First-principles data

Task: estimate the GGA-PBE result for the (010) face of ZrTiC$_2$ [#59] (6.8 Å thin film).
Answer: surface energy γ 1.52 J m-2

Q: What does r²SCAN give for the (10$\bar{1}$0) face of epsilon-TaN [#189] (15.1 Å thin film) (remark: doubtful: it includes the strain energy of another functional's geometry)?
A: The surface energy γ is 3.53 J m-2.

Q: What does optB88-vdW give for the (110) face of GeSiO$_4$ [#20] (15.2 Å thin film) (remark: doubtful: it includes the strain energy of another functional's geometry)?
A: The surface energy γ is 1.06 J m-2.

Q: What does GGA-PBEsol give for the (11$\bar{2}$0) face of MgGeN$_2$ [#156] (4.8 Å thin film)?
A: The surface energy γ is 1.39 J m-2.

Q: What does GGA-PBE give for the (0001) surface of β-Si3N4 [P63/m] (5.8 Å film) (remark: doubtful: it includes the strain energy of another functional's geometry)?
A: The surface energy γ is 2.59 J m-2.
As measured, Si3N4 (phase not stated) has a mean surface energy of 1.8 J/m² (clean powder surface).

Q: What does GGA-PBEsol give for the (001) face of MnP-type NiSi (8.4 Å thin film) (remark: doubtful: it includes the strain energy of another functional's geometry)?
A: The surface energy γ is 2.20 J m-2.

Q: What does PET-MAD-S 1.6 (machine-learned potential) give for the (100) face of TiNbSi$_2$ [#71] (7.1 Å thin film)?
A: The surface energy γ is 1.90 J m-2.

Task: estimate the MACE-MPA-0 (machine-learned potential) result for the (010) face of HfTa$_2$ZrNbC$_5$ [#44] (4.5 Å thin film).
Answer: surface energy γ 1.98 J m-2

Q: What does PW91 give for the (001) surface of NiH [Fm-3m] (9.3 Å film) (remark: doubtful: it includes the strain energy of another functional's geometry)?
A: The surface energy γ is 1.22 J m-2.

Q: What does MACE-MPA-0+D3(BJ) (machine-learned potential) give for the (100) face of GaAlP$_2$ [#31] (7.7 Å thin film)?
A: The surface energy γ is 0.97 J m-2.

Task: estimate the PET-OMat-S (machine-learned potential) result for the (11$\bar{2}$0) face of CdZnSeTe [#156] (4.4 Å thin film).
Answer: surface energy γ 0.18 J m-2

Q: What does GGA-PBE give for the (100) face of Hg$_4$ZnTe$_5$ [#119] (7.0 Å thin film)?
A: The surface energy γ is 0.15 J m-2.